BNZr2 [Cmcm, #63]
functional: PBEsol
Debye temperature Θ_D from the average sound velocity: 625.9 K

Cl4In2KTl [P2/m, #10]
functional: PBEsol
Debye temperature Θ_D from the average sound velocity: 139.3 K

GaGeSc [Cmcm, #63]
functional: HSE06
Debye temperature Θ_D from the average sound velocity: 341.1 K

CsRbLiSb [P21/m]
functional: PBEsol
Debye temperature Θ_D from the average sound velocity: 128.9 K